The (0001) surface plane of hexagonal close-packed barium metal (14.2 Å film) was studied in r2SCAN, where its surface formation energy equals 0.33 J m-2.
Within r2SCAN, the neutral Va_Rh defect in CaRh₂GaGe (space group I4mm) (25-atom cell) is found to have a mean outward relaxation of the nearest neighbours around the defect of -0.236 Å and a largest host-atom relaxation distance of 0.264 Å.
Within PBEsol, Np₂Pd₂In (space group P4/mbm) (remark: not the ground state) is found to have a lattice constant a of 7.507 Å and a unit-cell edge length c of 3.770 Å.
Within PBEsol, Na3ScF6 (space group P21/c) is found to have a theoretical largest energy gap near the Fermi level of 6.950 eV and a theoretical HOMO-LUMO gap of 6.950 eV.
Within HSE06, SrNi2Mg3 (space group P6/mmm) is found to have an electronic density of states near the Fermi level (within about 0.4 eV) of 0.415 states/eV per atom, a GH of 27.67 GPa, a VRH Young's modulus of 70.07 GPa, a c11 of 77.00 GPa, a c12 of 26.59 GPa and a c13 of 38.62 GPa.
Within HSE06, the (10-10) surface of ZrTiMn4 (space group P-3m1) (12.4 Å film) is found to have a theoretical band gap of 0.00 eV.
Cd₂ZnTe₃ (space group C2) was studied in HSE06, where its lattice constant a equals 14.38 Å, its b lattice parameter equals 6.415 Å, its unit-cell edge length c equals 9.089 Å, its crystallographic density Dx equals 5.626 g/cm3, its ⟨dNN⟩ equals 2.728 Å and its β (conventional cell) equals 108.6 degrees.
The Te_S defect (site 2 of 2) in Sn₂S₃Se (space group C2) (1 in 18) was studied in r2SCAN, where its energy of substitution equals 0.52 eV.